formula  symmetry  method  ΔE relative to R3̄m [meV/atom]
Mg3ZnO4  P4/mmm  PBEsol  -4.17